Q: What does PBEsol give for ZrGaAl2 (P4/mmm)?
A: The formation enthalpy is -0.5 eV atom⁻¹.

Q: What does r2SCAN give for CeSmN2 (R-3m)?
A: The formation enthalpy is -1.7 eV atom⁻¹.

Q: What does r2SCAN give for tetragonal Cu2InSn (P4/mmm)?
A: The formation enthalpy is 0.2 eV atom⁻¹.

Task: estimate the r2SCAN+U result for triclinic Fe5NiO9 (P-1).
Answer: formation enthalpy -1.5 eV atom⁻¹